single Rh adatom on a monolayer of Rh adopting the in-plane lattice of Cu(111)
functional: r²SCAN+rVV10
remark: not checked against measurements; the slab's magnetism may be an artefact; the added element's arrangement is assumed
minimum activation energy for surface diffusion by hopping: 0.094 eV